BeInAlTe$_{4}$ in No. 82
functional: HSE06
volume per atom: 30.5 Å^3/atom

CsInBr$_{3}$ in No. 164
functional: r2SCAN+rVV10
volume per atom: 39.6 Å^3/atom

LaGaOS$_{2}$ in No. 57
functional: r²SCAN
volume per atom: 18.6 Å^3/atom

Mo$_{2}$P$_{3}$ in No. 36
functional: r²SCAN
volume per atom: 14.7 Å^3/atom

Ba(XeF$_{2}$)$_{5}$(AsF$_{6}$)$_{2}$ in No. 69
functional: HSE06
volume per atom: 19.7 Å^3/atom

Rb$_{2}$Be$_{3}$(CN$_{2}$)$_{4}$ in No. 21
functional: r²SCAN
volume per atom: 14.5 Å^3/atom

Li3H(NH2)2 in P1
functional: r²SCAN
volume per atom: 8.7 Å^3/atom

Cs$_{2}$CeHgI$_{6}$ in No. 225
functional: r2SCAN+U
volume per atom: 50.2 Å^3/atom

K$_{4}$HfSe$_{4}$ in No. 121
functional: HSE06
volume per atom: 49.5 Å^3/atom

ZrMn6Sn6 in P6/mmm
functional: r2SCAN+rVV10
volume per atom: 18.5 Å^3/atom

CsTbSe$_{2}$ in No. 194
functional: GGA-PBE
volume per atom: 33.2 Å^3/atom

WMoB2 in Amm2
functional: r²SCAN
volume per atom: 10.3 Å^3/atom